Calculated properties

ordered SrZr₀.₅Ti₀.₅O₃ (P4mm) / revTPSS (remark: doubtful: it includes the strain energy of another functional's geometry) / energy of formation: -3.21 eV per atom
LuAlSi2O7 (C2/c) / DFT-r2SCAN / energy of formation: -3.25 eV per atom